Calculated properties

triclinic F2O3Te2 (space group No. 2) by r2SCAN+rVV10 -> energy of formation -1.6 eV/atom
SrMgAu2Zn (space group I-4m2) by r²SCAN -> resistivity times mean free path along worst axis 19.9 ×10⁻¹⁶ Ω m²
orthorhombic AgAsFr2 (space group No. 63) by r²SCAN -> r2SCAN gap without the coupling 1.06 eV
orthorhombic Ag2LaZn5 (space group No. 71) by r²SCAN -> colour CIELAB (L*) 87, colour CIELAB (a*) -2, colour CIELAB (b*) 7, colour CIELAB (C*) 7